Simulation summary

Crystal, Space group, Theory, Highest polar LO phonon frequency [cm-1]
SrCuMgF₆, "P3̄1c, #163", r2SCAN and HSE06, 535
ZnNiFeF₆, "P4₂nm, #102", r2SCAN+U and HSE06, 535